Simulation summary

With PBE, we obtain for ScAlO3 perovskite [Pnma, No. 62] (ε_biax = +2.4% in the (001) plane, all other strains zero) an elastic strain energy of 15.14 meV/atom and an average of the two in-plane principal stresses (tension taken as positive) of 10.48 GPa.

Calculations on HT-clinoenstatite MgSiO3 (uniaxial strain ε = -0.5% along [100]) with rigid-ion Morse (force field) yield an elastic strain energy of 0.113 meV/atom and an axial stress under uniaxial loading (tensile positive) of -0.693 GPa.